Sr2TaO4Cl in Pbcm by HSE -> computed energy band gap 5.80 eV
KBiO3 (potassium bismuthate) in R-3c by HSE -> computed energy band gap 2.79 eV [lab value: KBiO3 (phase not stated): band gap 2.04 eV]
Cs2TcO3F3 in P6_3mc, start: r²SCAN by GW (G0W0@r2SCAN) -> computed energy band gap 6.19 eV
Sr2CuAsTe in P63/mmc by HSE -> computed energy band gap 1.11 eV